First-principles data

According to PET-OMat-S (machine-learned potential), LiIn2BiS2 (I-4m2) (remark: without LO-TO splitting) has a highest-frequency Γ mode without LO–TO splitting of 333 cm⁻¹.
At the r2SCAN+SOC level, tetragonal Ag1 Ge2 Ta1 (P4/nmm) shows an electronic density of states near the Fermi level (within about 0.2 eV) of 0.287 states/eV per atom.
At the r2SCAN+D4 level, hexagonal As1 B1 O3 Sr3 (P6₃/mmc) (remark: doubtful: it includes the strain energy of another functional's geometry) shows an E_f of -2.63 eV per atom.
At the DFT-PBEsol level, hexagonal Te1 Zn1 (P6₄22) (+2.25% uniaxial strain along [0001]) shows a strain energy Es of 2.669 meV/atom and a uniaxial stress σ (positive in tension) of 1.531 GPa.
At the r2SCANh level, double perovskite Ba₂CdWO₆ (Fm3̄m) shows a calculated min. direct gap of 4.519 eV.
According to rVV10, monoclinic Bi1 Sb3 Se1 Te5 (Pm) has a V/N of 33.7 Å³/atom.
According to PET-OMAD-S (machine-learned potential), half-Heusler HfPtGe (+2.4% biaxial strain in the (111) plane, other dimensions held) has a strain energy Es of 23.29 meV/atom and an average in-plane stress (tensile positive) of 7.751 GPa.
According to DFT-r2SCAN, rhombohedral Cu1 Pd1 (R3̄m) has an electronic density of states near the Fermi level (within about 0.4 eV) of 0.517 states/eV per atom, a Voigt–Reuss–Hill shear modulus of 64.38 GPa, an E_VRH of 171.8 GPa, an ω_max(Γ) of the simulation cell of 246.4 cm⁻¹, an energy relative to the CsCl-type phase of 38.81 meV/atom and a Hill-averaged Poisson ratio of 0.334.
According to SCAN0, trigonal Al1 K1 O2 (P3̄m1) has a calculated energy band gap of 7.47 eV.
At the r2SCAN0 level, cubic Cl3 H1 Rb4 (Pm3̄m) shows a calculated energy band gap of 5.25 eV.
According to MACE-MPA-0 (machine-learned potential), trigonal Mg1 O2 Zn1 (P3m1) (+1.5% uniaxial strain along [0001]) has a V/N of 12.3 Å³/atom.
At the DFT-PBEsol level, rhombohedral Cd5 Se1 Te4 (R3m) (-2% biaxial strain in the (0001) plane) shows a lowest Γ-point phonon frequency excluding acoustic modes (imaginary reported as negative) of 20.12 cm⁻¹.
At the DFT-PBEsol level, trigonal Pb2 Si3 Sn3 (P3m1) shows a C44 of 21.19 GPa, a Hill-averaged Poisson ratio of 0.278, a longitudinal wave velocity of the polycrystalline aggregate of 3.715 km s⁻¹, a S-wave velocity of the polycrystalline material of 2.062 km s⁻¹ and a Debye temperature from elastic constants of 219.8 K.
At the PET-OMat-S (machine-learned potential) level, Pt2CoAl3 (P4/mmm) shows a lowest Γ-point phonon frequency excluding acoustic modes (imaginary reported as negative) of 49.66 cm⁻¹.
According to DFT-r2SCAN, rhombohedral Cl6 Nb1 Rb1 (R3̄) (at 8 GPa) has a V/N of 21.8 Å³/atom.
According to DFT-r2SCAN, tetragonal K2 Na1 O8 Ta1 (I4̄2m) has an E_f of -1.52 eV per atom.
At the DFT-PBEsol level, tetragonal Cd1 Hg2 Mg1 Se4 (I4̄2m) shows a V/N of 28.0 Å³/atom.
According to SevenNet-l3i5+D3(BJ) (machine-learned potential), trigonal Cs1 Ga1 H1 Sb1 (P3m1) has an E_f of -0.35 eV per atom.
According to rev-vdW-DF2, tetragonal Ba3 S6 Ti2 (I4/mmm) has a magnetic moment of 0.04 μ_B/atom.
According to PET-MAD-S 1.6+D3(BJ) (machine-learned potential), orthorhombic As2 Ga5 P3 (Imm2) has a V/N of 20.9 Å³/atom.
According to DFT-PBEsol, monoclinic Cu3 In1 O6 Y2 (C2/m) has a Voigt–Reuss–Hill shear modulus of 33.05 GPa, an E_VRH of 91.30 GPa, an ω_max(Γ) of the simulation cell of 665.2 cm⁻¹, an alloy formation enthalpy from the R3̄m parent compounds YCuO₂ and InCuO₂ of 24.21 meV/atom, a Hill-averaged Poisson ratio of 0.381 and a longitudinal wave velocity of the polycrystalline aggregate of 5.607 km s⁻¹.
When O2 S1 (phase not stated) at ambient pressure is measured, the density is 1.9 g/cm³. According to r2SCAN+D3(BJ), orthorhombic O2 S1 (P2₁2₁2₁) (at 8 GPa) has a cell length a of 3.739 Å, a unit-cell edge length b of 5.093 Å, a lattice parameter c of 7.911 Å, a mass density of 2.824 g/cm³, an average nearest-neighbor distance of 1.443 Å and a shortest bond length from O to its first coordination sphere of 1.438 Å.
At the DFT (LDA) level, hexagonal Al2 Cu3 Y1 (P6/mmm) shows an E_f of -0.37 eV per atom.
At the DFT-PBEsol level, trigonal C6 Si3 Ta2 Zr1 (P3m1) (remark: without LO-TO splitting) shows a highest-frequency Γ mode without LO–TO splitting of 758 cm⁻¹.
At the MACE-MPA-0 (machine-learned potential) level, cubic Ga6 O12 Sr4 Te1 (I4̄3m) shows a longitudinal wave velocity of the polycrystalline aggregate of 4.787 km s⁻¹, a S-wave velocity of the polycrystalline material of 2.211 km s⁻¹ and a Debye temperature from elastic constants of 272.9 K.
At the DFT-PBEsol level, tetragonal In3 Na1 P2 S2 (P4̄m2) shows a calculated min. direct gap of 0.883 eV.
According to PET-OMAD-S (machine-learned potential), TaSi2C3 (P3m1) has a bulk modulus K of 205 GPa.
According to PET-OMat-S (machine-learned potential), rhombohedral C1 N5 Ti6 (R32) has a Voigt–Reuss–Hill shear modulus of 143.6 GPa, an E_VRH of 360.6 GPa, a C11 of 477.4 GPa, a C12 of 105.4 GPa, a C13 of 97.13 GPa and a C33 of 685.0 GPa.
According to DFT-HSE06, LaBiFe2O6 (R32) has a magnetic moment of 1.00 μ_B/atom.
According to DFT-r2SCAN, K2Ag2ZrS4 (C222) has a CBM effective mass of 0.43 m₀.
At the HSE06+D3 level, rhombohedral Bi1 C1 O3 (R3̄m) shows a lowest Γ-point phonon frequency excluding acoustic modes (imaginary reported as negative) of 35.81 cm⁻¹.
According to DFT (LDA), orthorhombic Al5 Mo3 (Cmmm) has an electronic density of states near the Fermi level (within about 0.2 eV) of 0.675 states/eV per atom.